formula & symmetry & theory & result \\
\hline
ordered Mg$_{0.5}$Cd$_{0.5}$Te$_{0.75}$Se$_{0.25}$ & C2 & Boltzmann equation in r2SCAN+rVV10 & proportion of κ$_{lat}$ due to interband phonon tunnelling at 300 K (r2SCAN with vdW interactions) 1.50 %; r2SCAN Boltzmann-transport lattice thermal conductivity anisotropy (highest/lowest direction) at 300 K 1.10; lattice contribution to the thermal conductivity along the least conducting axis at 300 K, calculated by solving the BTE with the r²SCAN functional 3.78 W m-1 K-1; average frequency-normalised phonon broadening at 300 K from r2SCAN including dispersion interactions 1.5 %; orientation-averaged phonon thermal conductivity at 300 K from r²SCAN Boltzmann transport calculations 4.02 W m-1 K-1 \\
GaGe2As & I-42d & Boltzmann equation in r2SCAN+rVV10 & proportion of κ$_{lat}$ due to interband phonon tunnelling at 300 K (r2SCAN with vdW interactions) 1.10 %; r2SCAN Boltzmann-transport lattice thermal conductivity anisotropy (highest/lowest direction) at 300 K 1.12; lattice contribution to the thermal conductivity along the least conducting axis at 300 K, calculated by solving the BTE with the r²SCAN functional 24.94 W m-1 K-1; average frequency-normalised phonon broadening at 300 K from r2SCAN including dispersion interactions 0.6 %; orientation-averaged phonon thermal conductivity at 300 K from r²SCAN Boltzmann transport calculations 27.02 W m-1 K-1 \\
Mg$_3$Te$_2$Se & Cc & Boltzmann equation in r2SCAN+rVV10 & proportion of κ$_{lat}$ due to interband phonon tunnelling at 300 K (r2SCAN with vdW interactions) 1.20 %; r2SCAN Boltzmann-transport lattice thermal conductivity anisotropy (highest/lowest direction) at 300 K 1.15; lattice contribution to the thermal conductivity along the least conducting axis at 300 K, calculated by solving the BTE with the r²SCAN functional 7.85 W m-1 K-1; average frequency-normalised phonon broadening at 300 K from r2SCAN including dispersion interactions 0.8 %; orientation-averaged phonon thermal conductivity at 300 K from r²SCAN Boltzmann transport calculations 8.56 W m-1 K-1 \\
chalcopyrite magnesium silicon arsenide & I$\bar{4}$2d & Boltzmann equation in r2SCAN+rVV10 & proportion of κ$_{lat}$ due to interband phonon tunnelling at 300 K (r2SCAN with vdW interactions) 0.65 %; r2SCAN Boltzmann-transport lattice thermal conductivity anisotropy (highest/lowest direction) at 300 K 1.01; lattice contribution to the thermal conductivity along the least conducting axis at 300 K, calculated by solving the BTE with the r²SCAN functional 19.69 W m-1 K-1; average frequency-normalised phonon broadening at 300 K from r2SCAN including dispersion interactions 0.5 %; orientation-averaged phonon thermal conductivity at 300 K from r²SCAN Boltzmann transport calculations 19.75 W m-1 K-1 \\
BaCu$_2$GeS$_4$ & P3$_1$21 & Boltzmann equation in r2SCAN+rVV10 & proportion of κ$_{lat}$ due to interband phonon tunnelling at 300 K (r2SCAN with vdW interactions) 8.97 %; r2SCAN Boltzmann-transport lattice thermal conductivity anisotropy (highest/lowest direction) at 300 K 1.02; lattice contribution to the thermal conductivity along the least conducting axis at 300 K, calculated by solving the BTE with the r²SCAN functional 2.13 W m-1 K-1; average frequency-normalised phonon broadening at 300 K from r2SCAN including dispersion interactions 3.9 %; orientation-averaged phonon thermal conductivity at 300 K from r²SCAN Boltzmann transport calculations 2.17 W m-1 K-1 \\
Cs2Cu2ZrS4 & C222 & Boltzmann equation in r2SCAN+rVV10 & proportion of κ$_{lat}$ due to interband phonon tunnelling at 300 K (r2SCAN with vdW interactions) 8.20 %; r2SCAN Boltzmann-transport lattice thermal conductivity anisotropy (highest/lowest direction) at 300 K 1.46; lattice contribution to the thermal conductivity along the least conducting axis at 300 K, calculated by solving the BTE with the r²SCAN functional 1.10 W m-1 K-1; average frequency-normalised phonon broadening at 300 K from r2SCAN including dispersion interactions 4.4 %; orientation-averaged phonon thermal conductivity at 300 K from r²SCAN Boltzmann transport calculations 1.43 W m-1 K-1 \\
In$_5$GeSb$_3$Te & P1 & Boltzmann equation in r2SCAN+rVV10 & proportion of κ$_{lat}$ due to interband phonon tunnelling at 300 K (r2SCAN with vdW interactions) 1.64 %; r2SCAN Boltzmann-transport lattice thermal conductivity anisotropy (highest/lowest direction) at 300 K 1.07; lattice contribution to the thermal conductivity along the least conducting axis at 300 K, calculated by solving the BTE with the r²SCAN functional 5.60 W m-1 K-1; average frequency-normalised phonon broadening at 300 K from r2SCAN including dispersion interactions 1.4 %; orientation-averaged phonon thermal conductivity at 300 K from r²SCAN Boltzmann transport calculations 5.79 W m-1 K-1 \\
ordered Hg$_{0.75}$Cd$_{0.25}$Te & P$\bar{4}$3m & Boltzmann equation in r2SCAN+rVV10 & proportion of κ$_{lat}$ due to interband phonon tunnelling at 300 K (r2SCAN with vdW interactions) 14.8 %; average frequency-normalised phonon broadening at 300 K from r2SCAN including dispersion interactions 6.4 % \\
Rb$_3$LaSb$_2$O$_6$ & P$\bar{3}$m1 & Boltzmann equation in r2SCAN+rVV10 & proportion of κ$_{lat}$ due to interband phonon tunnelling at 300 K (r2SCAN with vdW interactions) 11.1 %; r2SCAN Boltzmann-transport lattice thermal conductivity anisotropy (highest/lowest direction) at 300 K 1.73; lattice contribution to the thermal conductivity along the least conducting axis at 300 K, calculated by solving the BTE with the r²SCAN functional 1.13 W m-1 K-1; average frequency-normalised phonon broadening at 300 K from r2SCAN including dispersion interactions 3.7 %; orientation-averaged phonon thermal conductivity at 300 K from r²SCAN Boltzmann transport calculations 1.68 W m-1 K-1 \\
kesterite Ag2ZnGeS4 & I-4 & Boltzmann equation in r2SCAN+rVV10 & proportion of κ$_{lat}$ due to interband phonon tunnelling at 300 K (r2SCAN with vdW interactions) 19 %; r2SCAN Boltzmann-transport lattice thermal conductivity anisotropy (highest/lowest direction) at 300 K 1.30; lattice contribution to the thermal conductivity along the least conducting axis at 300 K, calculated by solving the BTE with the r²SCAN functional 0.57 W m-1 K-1; average frequency-normalised phonon broadening at 300 K from r2SCAN including dispersion interactions 4.4 %; orientation-averaged phonon thermal conductivity at 300 K from r²SCAN Boltzmann transport calculations 0.69 W m-1 K-1 \\
Ag$_2$CdSiTe$_4$ & I$\bar{4}$2m & Boltzmann equation in r2SCAN+rVV10 & proportion of κ$_{lat}$ due to interband phonon tunnelling at 300 K (r2SCAN with vdW interactions) 13.47 %; r2SCAN Boltzmann-transport lattice thermal conductivity anisotropy (highest/lowest direction) at 300 K 1.28; lattice contribution to the thermal conductivity along the least conducting axis at 300 K, calculated by solving the BTE with the r²SCAN functional 0.63 W m-1 K-1; average frequency-normalised phonon broadening at 300 K from r2SCAN including dispersion interactions 5.4 %; orientation-averaged phonon thermal conductivity at 300 K from r²SCAN Boltzmann transport calculations 0.75 W m-1 K-1 \\
Ga5GeAs3Te & P1 & Boltzmann equation in r2SCAN+rVV10 & proportion of κ$_{lat}$ due to interband phonon tunnelling at 300 K (r2SCAN with vdW interactions) 0.69 %; r2SCAN Boltzmann-transport lattice thermal conductivity anisotropy (highest/lowest direction) at 300 K 1.05; lattice contribution to the thermal conductivity along the least conducting axis at 300 K, calculated by solving the BTE with the r²SCAN functional 15.70 W m-1 K-1; average frequency-normalised phonon broadening at 300 K from r2SCAN including dispersion interactions 0.7 %; orientation-averaged phonon thermal conductivity at 300 K from r²SCAN Boltzmann transport calculations 16.14 W m-1 K-1 \\
chalcopyrite silver aluminum selenide & - & Boltzmann equation in r2SCAN+rVV10 & proportion of κ$_{lat}$ due to interband phonon tunnelling at 300 K (r2SCAN with vdW interactions) 19.1 %; r2SCAN Boltzmann-transport lattice thermal conductivity anisotropy (highest/lowest direction) at 300 K 1.25; lattice contribution to the thermal conductivity along the least conducting axis at 300 K, calculated by solving the BTE with the r²SCAN functional 0.61 W m-1 K-1; average frequency-normalised phonon broadening at 300 K from r2SCAN including dispersion interactions 4.8 %; orientation-averaged phonon thermal conductivity at 300 K from r²SCAN Boltzmann transport calculations 0.71 W m-1 K-1 \\
Ag$_2$HgGeTe$_4$ & I$\bar{4}$ & Boltzmann equation in r2SCAN+rVV10 & proportion of κ$_{lat}$ due to interband phonon tunnelling at 300 K (r2SCAN with vdW interactions) 24.34 %; r2SCAN Boltzmann-transport lattice thermal conductivity anisotropy (highest/lowest direction) at 300 K 1.43; lattice contribution to the thermal conductivity along the least conducting axis at 300 K, calculated by solving the BTE with the r²SCAN functional 0.32 W m-1 K-1; average frequency-normalised phonon broadening at 300 K from r2SCAN including dispersion interactions 7.3 %; orientation-averaged phonon thermal conductivity at 300 K from r²SCAN Boltzmann transport calculations 0.41 W m-1 K-1 \\
K2HgSnTe4 & I-42m, #121 & Boltzmann equation in r2SCAN+rVV10 & proportion of κ$_{lat}$ due to interband phonon tunnelling at 300 K (r2SCAN with vdW interactions) 10.15 %; r2SCAN Boltzmann-transport lattice thermal conductivity anisotropy (highest/lowest direction) at 300 K 2.01; lattice contribution to the thermal conductivity along the least conducting axis at 300 K, calculated by solving the BTE with the r²SCAN functional 0.55 W m-1 K-1; average frequency-normalised phonon broadening at 300 K from r2SCAN including dispersion interactions 4.5 %; orientation-averaged phonon thermal conductivity at 300 K from r²SCAN Boltzmann transport calculations 0.74 W m-1 K-1 \\
In$_5$SnAs$_3$Te & P1 & Boltzmann equation in r2SCAN+rVV10 & proportion of κ$_{lat}$ due to interband phonon tunnelling at 300 K (r2SCAN with vdW interactions) 1.31 %; average frequency-normalised phonon broadening at 300 K from r2SCAN including dispersion interactions 1.1 % \\
LiMn3Cl8 & C2/m & Boltzmann equation in r2SCAN+rVV10 & proportion of κ$_{lat}$ due to interband phonon tunnelling at 300 K (r2SCAN with vdW interactions) 17.6 %; average frequency-normalised phonon broadening at 300 K from r2SCAN including dispersion interactions 7.0 % \\
SrCu$_2$GeSe$_4$ & Ama2 & Boltzmann equation in r2SCAN+rVV10 & proportion of κ$_{lat}$ due to interband phonon tunnelling at 300 K (r2SCAN with vdW interactions) 13.37 %; r2SCAN Boltzmann-transport lattice thermal conductivity anisotropy (highest/lowest direction) at 300 K 1.53; lattice contribution to the thermal conductivity along the least conducting axis at 300 K, calculated by solving the BTE with the r²SCAN functional 1.12 W m-1 K-1; average frequency-normalised phonon broadening at 300 K from r2SCAN including dispersion interactions 4.2 %; orientation-averaged phonon thermal conductivity at 300 K from r²SCAN Boltzmann transport calculations 1.48 W m-1 K-1 \\
barium thorium sulfide (Ba$_2$ThS$_4$) & Pbam & Boltzmann equation in r2SCAN+rVV10 & proportion of κ$_{lat}$ due to interband phonon tunnelling at 300 K (r2SCAN with vdW interactions) 2.86 %; r2SCAN Boltzmann-transport lattice thermal conductivity anisotropy (highest/lowest direction) at 300 K 1.84; lattice contribution to the thermal conductivity along the least conducting axis at 300 K, calculated by solving the BTE with the r²SCAN functional 2.72 W m-1 K-1; average frequency-normalised phonon broadening at 300 K from r2SCAN including dispersion interactions 1.5 %; orientation-averaged phonon thermal conductivity at 300 K from r²SCAN Boltzmann transport calculations 3.55 W m-1 K-1 \\
copper indium telluride (CuIn$_5$Te$_8$) & C2 & Boltzmann equation in r2SCAN+rVV10 & proportion of κ$_{lat}$ due to interband phonon tunnelling at 300 K (r2SCAN with vdW interactions) 2.49 %; r2SCAN Boltzmann-transport lattice thermal conductivity anisotropy (highest/lowest direction) at 300 K 1.04; lattice contribution to the thermal conductivity along the least conducting axis at 300 K, calculated by solving the BTE with the r²SCAN functional 2.76 W m-1 K-1; average frequency-normalised phonon broadening at 300 K from r2SCAN including dispersion interactions 1.4 %; orientation-averaged phonon thermal conductivity at 300 K from r²SCAN Boltzmann transport calculations 2.82 W m-1 K-1 \\
silver zinc indium selenide (AgZnInSe$_3$) & Cm & Boltzmann equation in r2SCAN+rVV10 & proportion of κ$_{lat}$ due to interband phonon tunnelling at 300 K (r2SCAN with vdW interactions) 7.74 %; r2SCAN Boltzmann-transport lattice thermal conductivity anisotropy (highest/lowest direction) at 300 K 1.26; lattice contribution to the thermal conductivity along the least conducting axis at 300 K, calculated by solving the BTE with the r²SCAN functional 1.26 W m-1 K-1; average frequency-normalised phonon broadening at 300 K from r2SCAN including dispersion interactions 4.6 %; orientation-averaged phonon thermal conductivity at 300 K from r²SCAN Boltzmann transport calculations 1.38 W m-1 K-1 \\
Cu$_2$CdGeTe$_2$S$_2$ & C2 & Boltzmann equation in r2SCAN+rVV10 & proportion of κ$_{lat}$ due to interband phonon tunnelling at 300 K (r2SCAN with vdW interactions) 1.93 %; r2SCAN Boltzmann-transport lattice thermal conductivity anisotropy (highest/lowest direction) at 300 K 1.18; lattice contribution to the thermal conductivity along the least conducting axis at 300 K, calculated by solving the BTE with the r²SCAN functional 3.59 W m-1 K-1; average frequency-normalised phonon broadening at 300 K from r2SCAN including dispersion interactions 2.1 %; orientation-averaged phonon thermal conductivity at 300 K from r²SCAN Boltzmann transport calculations 4.00 W m-1 K-1 \\
cesium dysprosium cadmium telluride (CsDyCdTe$_3$) & Cmcm & Boltzmann equation in r2SCAN+rVV10 & proportion of κ$_{lat}$ due to interband phonon tunnelling at 300 K (r2SCAN with vdW interactions) 6.85 %; r2SCAN Boltzmann-transport lattice thermal conductivity anisotropy (highest/lowest direction) at 300 K 3.48; lattice contribution to the thermal conductivity along the least conducting axis at 300 K, calculated by solving the BTE with the r²SCAN functional 0.46 W m-1 K-1; average frequency-normalised phonon broadening at 300 K from r2SCAN including dispersion interactions 2.1 %; orientation-averaged phonon thermal conductivity at 300 K from r²SCAN Boltzmann transport calculations 1.06 W m-1 K-1 \\
Ba3(BO3)P & P63/mmc & Boltzmann equation in r2SCAN+rVV10 & proportion of κ$_{lat}$ due to interband phonon tunnelling at 300 K (r2SCAN with vdW interactions) 7.26 %; r2SCAN Boltzmann-transport lattice thermal conductivity anisotropy (highest/lowest direction) at 300 K 1.26; lattice contribution to the thermal conductivity along the least conducting axis at 300 K, calculated by solving the BTE with the r²SCAN functional 1.71 W m-1 K-1; average frequency-normalised phonon broadening at 300 K from r2SCAN including dispersion interactions 3.5 %; orientation-averaged phonon thermal conductivity at 300 K from r²SCAN Boltzmann transport calculations 2.00 W m-1 K-1 \\